[DFT-r2SCAN] Zr2Rh6C (Fm-3m): atomic volume = 14.2 Å^3/atom
[DFT-r2SCAN] U3Ni5Al19 (Cmcm): atomic volume = 16.1 Å^3/atom
[r²SCAN+rVV10] KNaTl2I4 (P2/m): atomic volume = 40.1 Å^3/atom
[DFT-r2SCAN] BaMgSn3 (I-4m2): atomic volume = 31.4 Å^3/atom